Simulation summary

Compound; Symmetry; Functional; Result
Zr5Re24; I-43m, no. 217; r²SCAN; states at Fermi level with spin-orbit coupling 0.75 per eV per atom
TiSnS2; P63/mmc; r²SCAN; states at Fermi level with spin-orbit coupling 0.32 per eV per atom
YHfAg4; P4/mmm, no. 123; r²SCAN; states at Fermi level with spin-orbit coupling 0.31 per eV per atom
HfNiZn11; C2/m, no. 12; r²SCAN; "states at Fermi level with spin-orbit coupling 0.27 per eV per atom; cohesive energy with spin-orbit coupling 2.22 eV/atom"
NbRuPtCu; Pmmm, no. 47; r²SCAN; "states at Fermi level with spin-orbit coupling 0.22 per eV per atom; cohesive energy with spin-orbit coupling 5.74 eV/atom"
BaIn4Sn2; P4_2/mnm, no. 136; r²SCAN; states at Fermi level with spin-orbit coupling 0.36 per eV per atom
SrAu2Si2; P4/nmm; r²SCAN; states at Fermi level with spin-orbit coupling 0.38 per eV per atom
Ba2CuZn3Sn4; P-4m2, no. 115; r²SCAN; states at Fermi level with spin-orbit coupling 0.27 per eV per atom
HfPd7; Fm-3m, no. 225; r²SCAN; states at Fermi level with spin-orbit coupling 0.72 per eV per atom
BaPdPtGa2; P4/nmm; r²SCAN; states at Fermi level with spin-orbit coupling 0.53 per eV per atom
Ca2YSnO; P4/mmm, no. 123; r²SCAN; states at Fermi level with spin-orbit coupling 0.49 per eV per atom
Ti6VSb; Amm2, no. 38; r²SCAN; states at Fermi level with spin-orbit coupling 0.83 per eV per atom
Sr3Pd8Pt; R-3m, no. 166; r²SCAN; states at Fermi level with spin-orbit coupling 0.72 per eV per atom
La4BiSbN; Cmcm, no. 63; r2SCAN+rVV10; states at Fermi level with spin-orbit coupling 0.47 per eV per atom
Ti4TaB6; Cmmm; r²SCAN; "states at Fermi level with spin-orbit coupling 0.41 per eV per atom; cohesive energy with spin-orbit coupling 6.67 eV/atom"
BaMg2PtAg; I4mm, no. 107; r²SCAN; states at Fermi level with spin-orbit coupling 0.43 per eV per atom
Sr4CuAu3; Pmm2, no. 25; r²SCAN; states at Fermi level with spin-orbit coupling 0.58 per eV per atom
SrIrSi; P213; r²SCAN; states at Fermi level with spin-orbit coupling 0.69 per eV per atom
Ti3WIr2; P4/mmm, no. 123; r²SCAN; "states at Fermi level with spin-orbit coupling 0.63 per eV per atom; cohesive energy with spin-orbit coupling 6.39 eV/atom"
BaSn5; Immm, no. 71; r²SCAN; states at Fermi level with spin-orbit coupling 0.41 per eV per atom
TaVB4; P6/mmm, no. 191; r²SCAN; "states at Fermi level with spin-orbit coupling 0.35 per eV per atom; cohesive energy with spin-orbit coupling 6.88 eV/atom"
LaAu12Al6; R-3m, no. 166; r²SCAN; states at Fermi level with spin-orbit coupling 0.24 per eV per atom
CaPd2Sn; Pmmn, no. 59; r²SCAN; states at Fermi level with spin-orbit coupling 0.38 per eV per atom
CsNpCuPo3; Cmcm, no. 63; r2SCAN+rVV10; states at Fermi level with spin-orbit coupling 0.37 per eV per atom